DFT results

Formula & Symmetry & System & Functional & Calculated band gap [eV] & observed \\
\hline
YRhAuCd & Pmmm, no. 47 & - & HSE06 & 0.00 & - \\
B1 ZnO & - & -0.5% strain applied along the [111] axis & HLE17 & 2.23 & unstrained ZnO (P63mc): band gap 3.3 eV (298 K) \\
ordered LiMg$_{0.5}$Zn$_{0.25}$Cd$_{0.25}$As & I$\bar{4}$2m, no. 121 & - & DD-RSH-CAM & 1.86 & - \\
LiCaZn$_{4}$Ga$_{2}$Al$_{2}$ & C222, no. 21 & - & HSE06 & 0.00 & - \\
KBaSF & P4/nmm, no. 129 & - & HSE06 & 3.77 & - \\
Mg$_{4}$PAsI$_{2}$ & P2/m, no. 10 & - & PBEsol & 0.62 & - \\
LiSc$_{2}$BiO$_{6}$ & R3, no. 146 & at a pressure of 8 GPa & WC & 2.21 & - \\
Cs$_{2}$PdF$_{6}$ & P$\bar{3}$m1, no. 164 & at a pressure of 10 GPa & rMGGAC & 3.00 & - \\